First-principles data

We ran HISS on a Na<sub>Hf</sub> center in m-hafnia (net spin 1 μB at charge 0 and 0 μB at charge -1, in a metastable form at charge 0) (remark: the host also self-traps holes; such barriers missed their lab check, and real ones can be far lower) and found that its E<sub>b</sub> (Marcus), hole capture, q = -1 is 0.00 eV.
When a nearest-neighbor Pd<sub>Si</sub>–H<sub>i</sub> pair in Si (silicon) (net spin 0 μB at charge +1 and 1 μB at charge 0) is calculated with DD-r²SCAN (remark: other motions may carry the capture; the carrier changes its orbital on the way; such barriers missed their lab check, and real ones can be far lower), the E<sub>b</sub> (Marcus), hole capture, q = 0 is 0.17 eV.